DFT results

Task: estimate the DFT-PBE result for ordered CuGa0.5Al0.5O2 (space group P-3m1) (under biaxial strain of +2% in the (0001) plane).
Answer: frequency of the lowest Γ-point optical mode (negative values denote imaginary frequencies) 61.66 1/cm

Q: What does PBE0@PBE give for wurtzite CSi (starting prototype: wurtzite)?
A: The calculated direct band gap is 5.689 eV.
Experiment gives CSi (cubic, F-43m) a smallest direct gap of 6.0 eV (300 K).

Task: estimate the Stillinger-Weber (force field) result for Cd2S2SeZn (space group Imm2).
Answer: V/N 24.1 A^3/atom

Q: What does DFT (LDA) give for a sheet of SnGeS2?
A: The ionization energy is 5.11 eV.

Q: What does r²SCAN+D3(BJ) give for B1 OZn?
A: The ΔE relative to the ZB phase is 84.89 meV/atom.

Task: estimate the DFT-PBEsol result for Au6CdSe6Zr (space group R3) (at 6 GPa).
Answer: V/N 19.9 A^3/atom

Q: What does GFN1-xTB (tight binding) give for CuAu-ordered Ga2PAs (space group P-4m2)?
A: The compression modulus is 63 GPa.

Q: What does optB86b-vdW give for NaFeO2 (space group P41212) (started as P41212) (remark: not the ground state)?
A: The largest single-site spin moment (m_max) is 3.927 Bohr magnetons.
Experimentally, NaFeO2 (β, Pna21) has an ordered moment of 4.2 μB (for Fe, 290 K).